According to r2SCAN meta-GGA, orthorhombic V<sub>6</sub>N<sub>5</sub> [Cmmm, no. 65] has a crystal density of 6.00 g/cc, an atomization energy per atom of 5.89 eV per atom and a density of states at the Fermi energy of 0.555 per eV per atom.
When Hf (hex, P63/mmc) is measured, the density is 13.1 g/cm³. When Hf (hexagonal, P63/mmc) is measured, the cohesive energy is 6.44 eV per atom. At the r2SCAN meta-GGA level, orthorhombic Hf [Amm2, no. 38] shows a crystal density of 13.08 g/cc, a decomposition energy ΔE<sub>d</sub> (compound minus competing phases) of 99 meV atom⁻¹, an atomization energy per atom of 6.26 eV per atom and a density of states at the Fermi energy of 0.73 per eV per atom.
According to r2SCAN+rVV10, orthorhombic Sn<sub>7</sub>InCd<sub>7</sub>Ag<sub>16</sub>GdTe<sub>16</sub>Se<sub>16</sub> [Cmm2, no. 35] has a crystal density of 5.99 g/cc, a decomposition energy ΔE<sub>d</sub> (compound minus competing phases) of 70 meV atom⁻¹ and an atomization energy per atom of 3.07 eV per atom.
According to r2SCAN+rVV10, Tl2ThTe3 [C2/m] has a crystal density of 7.68 g/cc, a decomposition energy ΔE<sub>d</sub> (compound minus competing phases) of -36 meV atom⁻¹ and an atomization energy per atom of 4.02 eV per atom.
At the DFT (PBEsol) level, AlTiNbO6 [I4] shows a crystal density of 3.82 g/cc and a decomposition energy ΔE<sub>d</sub> (compound minus competing phases) of 100 meV atom⁻¹.
At the r2SCAN meta-GGA level, Ca3Hf2O7 [Cmc21] shows a crystal density of 6.14 g/cc, a decomposition energy ΔE<sub>d</sub> (compound minus competing phases) of 20 meV atom⁻¹ and an atomization energy per atom of 6.82 eV per atom.
At the r2SCAN meta-GGA level, NaMgBi [P-62m] shows a crystal density of 5.14 g/cc, a decomposition energy ΔE<sub>d</sub> (compound minus competing phases) of 79 meV atom⁻¹, an atomization energy per atom of 2.15 eV per atom and a density of states at the Fermi energy of 0.04 per eV per atom.
At the r2SCAN meta-GGA level, hexagonal TlZrSc<sub>2</sub>P<sub>2</sub>S<sub>2</sub> [P6<sub>3</sub>/mmc, no. 194] shows a crystal density of 5.10 g/cc, a decomposition energy ΔE<sub>d</sub> (compound minus competing phases) of 11 meV atom⁻¹, an atomization energy per atom of 5.17 eV per atom and a density of states at the Fermi energy of 0.19 per eV per atom.
Experiment gives MnO2 (P42/mnm) a density of 5.026 g/cm³ (pyrolusite, specific gravity) and a cohesive energy of 4.4716 eV per atom (tetragonal, 0 K). According to r2SCAN+rVV10, β-MnO<sub>2</sub> [P4<sub>2</sub>/mnm, no. 136] has a crystal density of 5.29 g/cc and an atomization energy per atom of 5.13 eV per atom.
At the r2SCAN+rVV10 level, monoclinic OsRhSbTeS<sub>2</sub> [P2<sub>1</sub>, no. 4] shows a crystal density of 9.11 g/cc, a decomposition energy ΔE<sub>d</sub> (compound minus competing phases) of 87 meV atom⁻¹ and an atomization energy per atom of 4.77 eV per atom.
At the r2SCAN+rVV10 level, KNaIn2F6 [Pc] shows a crystal density of 4.34 g/cc, a decomposition energy ΔE<sub>d</sub> (compound minus competing phases) of 33 meV atom⁻¹ and an atomization energy per atom of 4.02 eV per atom.
At the r2SCAN meta-GGA level, monoclinic Sn<sub>4</sub>Pt<sub>2</sub>Ir<sub>5</sub>Ta<sub>6</sub>Sb<sub>3</sub> [C2, no. 5] shows a crystal density of 13.08 g/cc, a decomposition energy ΔE<sub>d</sub> (compound minus competing phases) of 20 meV atom⁻¹ and an atomization energy per atom of 6.32 eV per atom.
According to r2SCAN meta-GGA, trigonal Ta<sub>6</sub>CsC<sub>3</sub>Se<sub>6</sub> [P-31m, no. 162] has a crystal density of 8.22 g/cc, a decomposition energy ΔE<sub>d</sub> (compound minus competing phases) of -11 meV atom⁻¹, an atomization energy per atom of 6.38 eV per atom and a density of states at the Fermi energy of 0.31 per eV per atom.
According to r2SCAN meta-GGA, Th2N2Po [I4/mmm] has a crystal density of 10.18 g/cc, a decomposition energy ΔE<sub>d</sub> (compound minus competing phases) of -370 meV atom⁻¹ and an atomization energy per atom of 6.70 eV per atom.
According to r2SCAN meta-GGA, tetragonal PbIn<sub>3</sub>AuNa [P4/nmm, no. 129] has a crystal density of 8.05 g/cc, a decomposition energy ΔE<sub>d</sub> (compound minus competing phases) of 16 meV atom⁻¹, an atomization energy per atom of 2.68 eV per atom and a density of states at the Fermi energy of 0.25 per eV per atom.
Experiment gives Be17Ti2 (R-3m) a density of 2.46 g/cm³ (rhombohedral, X-ray density). At the r2SCAN meta-GGA level, α-Be<sub>17</sub>Ti<sub>2</sub> shows a crystal density of 2.48 g/cc, a decomposition energy ΔE<sub>d</sub> (compound minus competing phases) of -36 meV atom⁻¹, an atomization energy per atom of 4.10 eV per atom and a density of states at the Fermi energy of 0.19 per eV per atom.